1. ThTeS in Pnma, #62: DFT-HSE06 theoretical least direct gap 0.77 eV, theoretical band gap with spin-orbit coupling 0.52 eV